Calculated properties

tetragonal NiCuMoTi₃ (I4/mmm) (+1% biaxial strain in the (110) plane) was studied in DFT-HSE06, where its calculated band gap equals 0.00 eV.
Within LDA+SOC, tetragonal PtTi₂ (I4/mmm) is found to have a calculated band gap of 0.00 eV.
Mg2PbZnSe4 (I-42m) (on the lattice of Mg2HgZnSe4) was studied in GLLB-SC, where its calculated band gap equals 2.40 eV.
orthorhombic LaIBr₂ (Cmc2₁) was studied in HSE06+D3(BJ), where its calculated band gap equals 3.42 eV.
Within r²SCAN+rVV10, orthorhombic GaZnCuTi (Pmmm) is found to have a calculated band gap of 0.00 eV.
Within DD-RSH-CAM, cubic SnNiScLi (F4̄3m) is found to have a calculated band gap of 0.39 eV.
rhombohedral ordered Mg₀.₅Zn₀.₅Sc₂O₄ (R3m) was studied in DD-r²SCANH, where its calculated band gap equals 6.90 eV.
orthorhombic SnScAgS₄ (Imma) was studied in DFT-r2SCAN, where its calculated band gap equals 0.37 eV.
trigonal Cu₃PtHg₂ (P3̄m1) was studied in HSEsol+SOC, where its calculated band gap equals 0.00 eV.
Within HSE12s, LaPtGe3 (I4mm) (+1.5% uniaxial strain along [001]) is found to have a calculated band gap of 0.00 eV.
Within HISS, monoclinic ordered WReTe₀.₅S₀.₅Se₃ (Pm) is found to have a calculated band gap of 0.00 eV.
Within DFT-r2SCAN, rhombohedral Sn₂CdPb₂S₅ (R3̄m) (+1.5% biaxial strain in the (0001) plane, other dimensions held) is found to have a calculated band gap of 0.53 eV.
As measured, unstrained In0.5Ga0.5P (alloy, F-43m) has a band gap of 1.98 eV. Within rSCAN, trigonal ordered In₀.₅Ga₀.₅P (P3m1) (-0.75% uniaxial strain along [1-100]) is found to have a calculated band gap of 1.02 eV.
Within DFT-HSE06, rhombohedral Zn₂BaSi (R3̄m) (on the lattice of BaCu2Si) is found to have a calculated band gap of 0.00 eV.
Within DFT-HSE06, monoclinic In₂BaTeSe₃ (C2) (-2% biaxial strain in the (100) plane) is found to have a calculated band gap of 2.42 eV.
orthorhombic CsH₂I (Pmmn) (+0.8% biaxial strain in the (001) plane) was studied in GW (G0W0 from LDA), where its calculated band gap equals 6.52 eV.